crystal	space group	functional	result
Al<sub>5</sub>Mn<sub>5</sub>Li<sub>2</sub>	No. 123	DFT (r2SCAN)	density 4.08 g cm⁻³; ΔE vs. competing phases 72 meV/atom; cohesive energy per atom 3.30 eV atom⁻¹; N(E<sub>F</sub>) 0.26 per eV per atom
RbAlW2O8	P2	DFT (r2SCAN)	density 5.23 g cm⁻³; cohesive energy per atom 5.98 eV atom⁻¹